First-principles data

## B2 thorium monoantimonide
r2SCAN results
width of the hyperbolic range of photon energy: 0.00 eV
chroma C*: 5
lightness L*: 77
redness a*: -3
yellowness b*: -4
least plasma energy over polarisations: 3.57 eV